Calculated properties

Compound	Space group	Case	Method	Remark	Charge-state transition level (+3/+2) referenced to the VBM [eV]	Charge-state transition level (+3/+2) under the CBM [eV]	Charge-state transition level (+2/0) referenced to the VBM [eV]	Charge-state transition level (+2/0) under the CBM [eV]	Charge-state transition level (0/-1) referenced to the VBM [eV]	Charge-state transition level (0/-1) under the CBM [eV]
Sr2YTaO6	P21/c	N on O's site, site 4e at 0.35 0.23 0.04	DD-RSH-CAM	further charges may be stable	2.11	4.78	2.91	3.98	3.27	3.63